First-principles data

formula	symmetry	functional	Eg^dir (evGW₀) [eV]	observed
barytocalcite Ba0.5Ca0.5CO3	-	evGW0 from PBE	8.71	-
ordered Cs0.25Rb0.75Cl	Im-3m	evGW0 from r2SCAN	8.60	-
marcasite-type FeSe2	Pnnm	evGW0 from PBE	0.82	-
LiClO4·3H2O	P63mc	evGW0 from r2SCAN	10.23	-
rock-salt RbCl	Fm-3m	evGW0 from r2SCAN	8.68	band gap 8.2 eV (rocksalt, 80 K, direct, Γ15(3/2)-Γ1 interband threshold, optical absorption)
Rb2LiAlF6	Fm-3m	evGW0 from PBE	13.03	-